ordered Sc0.125Al0.875N [Cm, no. 8], Ba substituting for Sc, ordered alloy
functional: DD-RSH-CAM
distance from the Ba atom to its nearest neighbour, N (charge +2): 2.34 Å
displacement of the Ba atom from the lattice site (charge +2): 0.04 Å
distance from the Ba atom to its nearest neighbour, N (charge +1): 2.34 Å
displacement of the Ba atom from the lattice site (charge +1): 0.20 Å
distance from the Ba atom to its nearest neighbour, N (charge 0): 2.33 Å
displacement of the Ba atom from the lattice site (charge 0): 0.23 Å